Q: What does PBE0-D3(BJ)//ωB97X-D3(BJ) give for InCl<sub>3</sub> + HBr → InBrCl<sub>2</sub> + HCl (gas-phase protonolysis)?
A: The molar reaction enthalpy Δ<sub>r</sub>H at T = 298 K is -20.0 kJ/mol.

Task: estimate the CCSD(T)//ωB97X-D3(BJ) result for the gas-phase oxidative addition PtCl2(CO)2 + Cl2 → PtCl4(CO)2 (remark: the same calculation in ωB97M-V missed its lab check on transition metals' reaction enthalpies; the path may end in a higher isomer of the product).
Answer: molar reaction enthalpy Δ<sub>r</sub>H at T = 298 K -27.5 kJ/mol

Task: estimate the ωB97M-V//ωB97X-D3(BJ) result for the gas-phase ligand exchange GaF3 + Al(N(CH3)2)3 → Ga(N(CH3)2)F2 + Al(N(CH3)2)2F (remark: not checked against measurements).
Answer: molar reaction enthalpy Δ<sub>r</sub>H at T = 298 K -81.6 kJ/mol, reaction Gibbs energy Δ<sub>r</sub>G at 100 °C and 1 bar -92.2 kJ/mol, reaction Gibbs energy Δ<sub>r</sub>G at 200 °C and 1 bar -94.9 kJ/mol, reaction Gibbs energy Δ<sub>r</sub>G at 300 °C and 1 bar -97.5 kJ/mol and reaction Gibbs energy Δ<sub>r</sub>G at 400 °C and 1 bar -100.1 kJ/mol

Q: What does PW6B95-D3(BJ)//ωB97X-D3(BJ) give for the bimolecular oxidative-addition reaction between IrH(PF<sub>3</sub>)<sub>3</sub>(g) and SiH<sub>2</sub>Cl<sub>2</sub>(g) producing IrH(SiH<sub>2</sub>Cl)Cl(PF<sub>3</sub>)<sub>3</sub>(g) (remark: the same calculation in ωB97M-V missed its lab check on transition metals' reaction enthalpies; the path may end in a higher isomer of the product)?
A: The molar reaction enthalpy Δ<sub>r</sub>H at T = 298 K is -61.7 kJ/mol.